Calculated properties

Crystal, Space group, Theory, Average C Bader charge [e], Average H Bader charge [e], Average B Bader charge [e], Average O Bader charge [e]
C14H12B2O4, P21/c, r2SCAN+rVV10, -0.14, 0.26, 2.30, -1.45